Computed values

## BiBrClO8Sb4Y in I4mm
LDA results
harmonic average of the effective mass of holes over crystal directions: 1.092 m_0
ΔH_mix relative to Bi2Sb4O8BrCl (I4/mmm) and Y2Sb4O8BrCl (I4/mmm): 1.529 meV atom⁻¹

## ZrNiSi2 in Cmcm, (001) surface, 9.6 Å film
PBEsol results
electron work function: 4.53 eV

## Be2S3TeZn2 in Cm
PET-OMat-S (machine-learned potential) results
E_form: -0.67 eV/atom

## Se4Ti5 in I4/m, B(Se) defect, on 1 of 12 sublattice sites
HSE06 results
electronic DOS in a window of about ±0.4 eV centered on the Fermi energy: 0.561 states/eV per atom

## Au6LuY in Pmm2
HSE06 results
longitudinal wave speed cL in a polycrystal: 3.203 km/s
aggregate shear-wave velocity VS: 1.478 km/s
θD from elastic constants: 184.1 K

## O12TaY6 in R-3
r2SCAN results
electronic DOS in a window of about ±0.4 eV centered on the Fermi energy: 0.566 states/eV per atom

## BGaRu2 in C2/c, Pt(Ru) defect, on 1 of 12 sublattice sites
r2SCAN results
electronic DOS in a window of about ±0.4 eV centered on the Fermi energy: 0.429 states/eV per atom

## L10 VIr in P4/mmm, (101) surface, 4.4 Å film
MS-PBEl results
calculated band gap: 0.00 eV

## Cu8Pd (100) surface in I4/mmm, film 3.8 angstroms in thickness
EAM (force field) results
specific surface energy: 1.76 J m-2

## OScZr3 in Pm-3m
AM05 results
electronic DOS in a window of about ±0.4 eV centered on the Fermi energy: 0.967 states/eV per atom

## AlAs2B2P (100) surface in Imm2, film 8.8 angstroms in thickness
LDA results
calculated band gap: 0.65 eV

## Ag2Pt (10-11) surface in P-3m1, film 11.4 angstroms in thickness
HSE06 results
remark: doubtful: it includes the strain energy of another functional's geometry
specific surface energy: 1.25 J m-2

## LaMg2Zn2, (100) thin film, ca. 9 Å thick, in the ordered crystal's own setting, outermost La sites occupied by Ce
PBEsol results
electronic DOS in a window of about ±0.2 eV centered on the Fermi energy: 1.547 states/eV per atom
degree of spin polarisation around EF: 50.02 %
largest on-site spin moment: 0.991 μB

## Co2Cu6Ni2PdPt5 in P1
r2SCAN results
volume: 12.9 Å^3/atom

## YRhGa in Pnma, neutral Ga vacancy, 24-atom cell, from the pure elements
SG4 results
remark: doubtful: it includes the strain energy of another functional's geometry
energy of formation: 2.67 eV

## copper(I) tetracyanoborate in P-43m, Zn(N) defect, on 1 of 16 sublattice sites
HSE06 results
calculated largest Eg near the Fermi energy: 1.458 eV
calculated gap between the highest occupied and lowest unoccupied levels: 1.458 eV
cell spin magnetic moment: 1 μB
largest on-site spin moment: 0.741 μB